When AlI on Al/Rh-terminated RhAl(110) with 8.9 preadsorbed O atoms/nm² (lateral cell area: 1.01 nm²) is calculated with rev-vdW-DF2 (remark: the surface itself rearranges; may include a further rebuilding of the surface), the net Bader charge on the adsorbate is 1.71 e, the work function change on adsorption is 0.09 eV and the highest harmonic wavenumber of the adsorbate is 507 cm-1. When GaN(10-10), with one NH2 on each top Ga and one H on each top N, after adsorbing 4.1 HF per nm² (0.99 nm² cell) is calculated with HSE06//r2SCAN+rVV10, the highest occupied level of the slab's upper half (relative to vacuum) is -5.78 eV and the lowest unoccupied level of the slab's upper half (relative to vacuum) is -1.94 eV. When the oxidative attack of peracetic acid on the Ge–Si bond of Ge(OH)2F–SiH3 (a cluster mimicking SiGe) in aqueous medium (with 3 extra water molecules treated explicitly, 1 mol L⁻¹ etchant, oxidation via a multistep mechanism) is calculated with ωB97M-V/C-PCM//B3LYP-D4 (remark: this method missed its lab check; ωB97M-V's barriers for Ge and SiGe are far above those from measured etch rates), the Gibbs energy barrier at 25 °C (largest rise from the reactants or any minimum reached first) is 67.7 kJ/mol and the log10 of the Eyring rate per bond in s⁻¹ (25 °C, 1 mol/L of etchant) is 0.9. We ran DD-PBE0 on r2SCAN geometries on a single interstitial Ir atom in a-MgAl2O4 (ensemble mean over amorphous models, lowest-energy site in each) (remark: not checked against measurements; a learned potential made the glass) and found that its transition level above valence band (+3/+2) is 2.92 eV, its transition level above valence band (+2/+1) is 3.10 eV and its transition level above valence band (+1/-1) is 4.72 eV. When the reaction Ti-O + HCl → Ti-Cl + H-O of one molecule with one Ti-O bond in a-TiO2 (lowest obtained in a survey of bonds of the same type) is calculated with r2SCAN+rVV10 (remark: this method missed its lab check on reaction energies; a learned potential made the glass; the search is unsure in glasses with a metal; the attacked bond doesn't fully break), the reaction energy (from the free gas and the empty glass, negative if favourable) is -0.59 eV. When inward migration of atomic oxygen at the (0001) surface of titanium (1.9 O atoms/nm², from the lowest-energy site within 2.15 Å below the surface to the lowest-energy site at a depth of 2.15–4.3 Å) is calculated with BEEF-vdW + harmonic transition-state theory on rescaled rev-vdW-DF2 geometries and vibrations (remark: the same calculation in rev-vdW-DF2 missed its lab check; magnetic, but relaxed without spin; a lower route may have been missed), the log10 of the rate constant in s⁻¹ (200 °C) is -1.7, the log10 of the rate constant in s⁻¹ (300 °C) is 0.9 and the log10 of the rate constant in s⁻¹ (400 °C) is 2.7. We ran DFT-PBEsol on the band of the antisymmetric deformation of SiH3 bonded to Si (4 modes per cell) at the reacting site after the step Si2H6(g) → SiH3* + SiH3* (at two neighbouring top atoms (bare Si and bare Si)) on otherwise hydrogen-covered silicon (111) face (A_cell = 1.2 nm²) (remark: not checked against measurements; the product may have lower forms; rough, from few k-points) and found that its infrared intensity (per cell, summed over both in-plane directions) is 280 km/mol. We ran DFT-r2SCAN on a Zn atom (bonded to 4 O; 3.13 Å from the defect) at an O vacancy (charge +2; the missing O was bonded to 3 In and 1 Zn; nearest metals Zn at 2.1 Å, In at 2.5 Å, In at 2.6 Å, In at 2.8 Å and Zn at 3.1 Å) in amorphous In-Ga-Zn oxide (In:Ga:Zn = 5:1:3) (remark: not checked against measurements; a learned potential made the glass; includes a lasting rearrangement of the glass; without the cell's charged background, about 0.2 eV higher per unit of positive charge; with the core hole its sign may differ) and found that its initial-state Zn 1s binding-energy shift (relative to its element's mean in the defect-free film) is -0.30 eV and its initial-state Zn 1s binding-energy shift (relative to the same atom without the defect) is -0.17 eV. We ran DD-PBE0 on HSE06 geometries on platinum substituting for tin in rutile tin dioxide (charge +1, spin 1/2, about D2h symmetry, nucleus: Sn with 6 O at 2.06 to 2.11 Å, 3.73 Å from the atom with the most spin, mean of 4 alike) and found that its net spin on the atom (in its Voronoi cell) is 0.000 electrons. When hydrolytic cleavage of the silicon–germanium bond of the SiGe model compound Si(GeH3)(OH)2-GeH3 by H2O in an aqueous medium (model with 6 extra explicit waters, reacting associatively in pure water) is calculated with LC-ωPBE-D3(BJ)/SMD//B3LYP-D4 (remark: this method missed its lab check; ωB97M-V's barriers for Ge and SiGe are far above those from measured etch rates), the Gibbs energy barrier at 25 °C (largest rise from the reactants or any minimum reached first) is 84.2 kJ/mol and the log10 of the Eyring rate per bond in s⁻¹ (25 °C, in pure water) is -2.0. When the reaction O-H* + Ta(NMe2)5 → O-Ta(NMe2)4* + HNMe2 (first ligand exchange) on chlorinated α-Al2O3(0001), with 5.1 terminal Cl and 5.1 bridging OH per nm² (1.37 nm² cell) is calculated with ωB97M-V//r2SCAN+rVV10 (remark: r2SCAN+rVV10 missed its lab check on barriers; a higher saddle may lie on the way), the activation barrier (from an intermediate) is 4.04 eV, the transition-state energy (relative to the separated reactants) is 1.31 eV and the reverse barrier (from an intermediate) is 3.22 eV. When the elementary step CH3OH* → CH3O* + H* on I-covered Mo(321) with 6.3 preadsorbed I atoms per nm² (lateral cell area: 1.11 nm²) is calculated with r2SCAN+rVV10//rev-vdW-DF2 (remark: not checked against measurements), the reaction energy (each species adsorbed separately) is -1.39 eV. We ran optB88-vdW//rev-vdW-DF2 on Al(CH3)3 adsorbed on a Ru(0001) slab already carrying 3.1 Me-amd per nm² (1.59 nm² cell, Me-amd: N,N'-dimethylacetamidinate) (remark: the same calculation in rev-vdW-DF2 missed its lab check on clean surfaces; a pose with a barely broken bond is lower; an adsorbed state may be short-lived; it may split as it lands) and found that its adsorption energy (negative if bound) is -0.64 eV. When W-doped 2H-MoTe2 (P63/mmc) with 4.17% of Mo sites substituted (5.4×10²⁰ cm⁻³) (bulk layered structure, periodically repeated neutral impurities, r2SCAN+rVV10 lattice of the pure host, spin-orbit coupling not included) is calculated with r2SCAN on r2SCAN+rVV10 geometries (remark: not checked against measurements), the calculated band gap of the undoped host is 0.878 eV and the calculated gap between the doped cell's filled and empty bands (at the sampled k-points) is 0.883 eV. We ran DD-r2SCAN on a pair made of hydrogen in an interstitial position and tantalum substituting for hafnium in HZO (HfZrO4) in Pc, No. 7 (μ_tot(q = -1) = 1 μB, μ_tot(q = -2) = 0 μB, q = -1 in a metastable atomic configuration) (remark: a lower electronic state was found; the host also self-traps holes; such values missed their lab check) and found that its emission width at 0 K (hole capture at charge -2) is 0.48 eV. We ran r2SCAN with a full core hole on an O atom (neighbours Ga at 1.88 Å (which has 4 O), Ga at 1.91 Å (4 O), In at 2.14 Å (5 O)) in amorphous In-Ga oxide (In:Ga = 1:5) (defect-free, quenched sample 8, 1 eV broadening, energy scale calibrated to ZnO's measured peak) (remark: such values missed their lab check; a learned potential made the glass) and found that its onset of the O K-edge absorption (where the cross-section reaches 0.25 Mb) is 532.61 eV, its centroid of the O K-edge absorption (over 528 to 548 eV) is 538.39 eV, its peak energy of the O K-edge absorption (1st of 2 peaks) is 534.3 eV and its peak energy of the O K-edge absorption (2nd of 2 peaks) is 538.0 eV. When nickel substituting for zirconium in baddeleyite (zirconia) (charge +1, spin 1/2, about C1 symmetry, nucleus: O with 3 Zr at 2.05 to 2.19 Å, 2.83 Å from the atom with the most spin) is calculated with DFT-HSE06 (remark: a lower, rearranged state exists), the net p spin on the atom (in its PAW sphere) is 0.024 electrons. When cyclo[C(CHCH3)CH(O)CHCHCH]* + O* → cyclo[C(CHCH2)CH(O)CHCHCH]* + OH* on Rh(100) is calculated with rev-vdW-DF2 (remark: this method missed its lab check), the activation barrier from the separately adsorbed reactants is 1.03 eV. When a pair made of nitrogen substituting for oxygen and aluminum substituting for germanium in alpha-quartz germanium dioxide (charge 0, spin 1, about C1 symmetry, nucleus: O with 2 Ge at 1.73 to 1.74 Å, 2.68 Å from the atom with the most spin) is calculated with r2SCAN on HSE06 geometries, the quadrupole coupling eQVzz/h of ¹⁷O is -7.19 MHz and the net spin on the atom (in its Voronoi cell) is 0.032 electrons. When polar orthorhombic (Pca21) Hf0.5Zr0.5O2 with uncompensated vacancies on 1.56% of the O sites ((001) film at +2% biaxial strain, one quasi-random Hf16Zr16O63 cell, uniform polarization reversal through the tetragonal structure) is calculated with DFT (LDA) (remark: not checked against measurements; the tetragonal structure is no minimum here, so the path may pass by others), the energy of the reversed state relative to the start, with the dopants left in place is -0.4 meV per formula unit and the spontaneous polarization (half the charge switched along c) is 52.2 μC/cm². When the oxidative addition (OA) of gaseous H2S to gaseous Ir(acac)(CO)2 giving gaseous IrH(acac)(SH)(CO)2 (acac: acetylacetonate) is calculated with transition-state theory with Eckart tunneling on PW6B95-D3(BJ)//ωB97X-D3(BJ) (remark: the same calculation in ωB97M-V missed its lab check on rates; may be far slower at low pressure), the log10 of the rate constant in cm³ molecule⁻¹ s⁻¹ (100 °C, high-pressure limit) is -25.7, the log10 of the rate constant in cm³ molecule⁻¹ s⁻¹ (200 °C, high-pressure limit) is -23.1, the log10 of the rate constant in cm³ molecule⁻¹ s⁻¹ (300 °C, high-pressure limit) is -21.3 and the log10 of the rate constant in cm³ molecule⁻¹ s⁻¹ (400 °C, high-pressure limit) is -20.0. When an O atom (bonded to 4 In; 2.56 Å from the defect) at interstitial H (charge -1; as H on metal; nearest metals In at 2.0 Å, In at 2.1 Å, In at 2.4 Å, In at 2.8 Å and In at 3.3 Å) in amorphous In2O3 is calculated with DFT-r2SCAN (remark: not checked against measurements; a learned potential made the glass; usually not the lowest form at this charge; without the cell's charged background, about 0.2 eV higher per unit of positive charge; with the core hole its sign may differ), the initial-state O 1s binding-energy shift (relative to its element's mean in the defect-free film) is -0.03 eV and the initial-state O 1s binding-energy shift (relative to the same atom without the defect) is -0.25 eV. We ran DFT-HSE06 on titanium in an interstitial position in c-boron arsenide (in the lowest-energy configuration along its migration path) (remark: not checked against measurements) and found that its relaxation volume (charge 0) is 15.6 Å³. We ran LC-ωPBE-D3(BJ)/SMD//B3LYP-D4 on the hafnium silicate model compound SiF3-OHf(OH)3 undergoing neutral Si–O hydrolysis in aqueous medium (model with 3 extra explicit waters, reacting associatively in pure water) (remark: this method missed its lab check; includes the metal's uptake of water; the metal may hold too few waters; forms with a further bridge, which can be much lower, were left out) and found that its Gibbs energy of the reactant complex relative to the separated reactants (25 °C) is -47.4 kJ/mol, its Gibbs energy of the first transition state relative to the separated reactants (Si-O forms and H transfer, 25 °C) is -19.1 kJ/mol, its Gibbs energy of the first intermediate relative to the separated reactants (adduct, 25 °C) is -55.3 kJ/mol, its Gibbs energy of the second transition state relative to the separated reactants (2 H transfers, 25 °C) is -14.7 kJ/mol, its Gibbs energy of the second intermediate relative to the separated reactants (adduct, 25 °C) is -33.1 kJ/mol and its Gibbs energy of the third transition state relative to the separated reactants (Si-O forms, 25 °C) is -16.0 kJ/mol.